We ran DFT (PBEsol) on TiNiGe (P4/nmm) and found that its enthalpy of formation is -0.69 eV atom⁻¹.

We ran PET-OMat-S (machine-learned potential) on HfFe2Sn3 (Cmmm) and found that its enthalpy of formation is 0.00 eV atom⁻¹.